First-principles data

| formula | case | method | remark | initial-state gallium 1s core-electron binding energy minus its mean value in the film without defects [eV] | Ga 1s binding energy shift in the initial-state approximation, relative to the same atom without the defect [eV] |
|---|---|---|---|---|---|
| amorphous gallium-zinc oxide (5:1 Ga:Zn) | Ga atom (bonded to 4 O; to 5 O without the defect; 3.94 Å from the defect) at interstitial H (charge -1; as a hydroxyl; nearest metals Ga at 2.4 Å, Ga at 2.5 Å, Ga at 2.9 Å, Ga at 3.0 Å and Ga at 3.2 Å) | r²SCAN | not checked against measurements; a learned potential made the glass; metals trap two of the electrons; includes a lasting rearrangement of the glass; without the cell's charged background, about 0.2 eV higher per unit of positive charge; with the core hole its sign may differ | 0.14 | 0.02 |
| amorphous indium-gallium oxide (1:2 In:Ga) | Ga atom (bonded to 4 O; 3.71 Å from the defect) at interstitial H (charge -1; as H on metal; nearest metals In at 1.9 Å, In at 2.0 Å, Ga at 3.2 Å, Ga at 3.2 Å and In at 3.5 Å) | r²SCAN | not checked against measurements; a learned potential made the glass; usually not the lowest form at this charge; includes a lasting rearrangement of the glass; without the cell's charged background, about 0.2 eV higher per unit of positive charge; with the core hole its sign may differ | -0.04 | 0.02 |
| amorphous indium-gallium oxide (1:5 In:Ga) | Ga atom (bonded to 4 O; 1.75 Å from the defect) at an O vacancy (charge +2; the missing O was bonded to 1 In and 2 Ga; nearest metals Ga at 1.7 Å, Ga at 2.3 Å, In at 2.5 Å, Ga at 3.0 Å and Ga at 3.2 Å) | r²SCAN | not checked against measurements; a learned potential made the glass; without the cell's charged background, about 0.2 eV higher per unit of positive charge; with the core hole its sign may differ | 0.09 | 0.21 |
| non-crystalline In–Ga–Zn oxide with [In]:[Ga]:[Zn] = 1:2:1 | Ga atom (bonded to 4 O; 3.53 Å from the defect) at interstitial H (charge +1; as a hydroxyl; nearest metals Ga at 2.4 Å, Zn at 2.6 Å, Ga at 2.7 Å, Ga at 3.3 Å and In at 3.4 Å) | r²SCAN | not checked against measurements; a learned potential made the glass; without the cell's charged background, about 0.2 eV higher per unit of positive charge; with the core hole its sign may differ | 0.09 | 0.09 |